Crystal & Space group & Case & Method & Calculated band gap [eV] \\
\hline
Sn4Co & P4/nbm, tetragonal & (001) biaxial strain, ε = +1% & HISS & 0.00 \\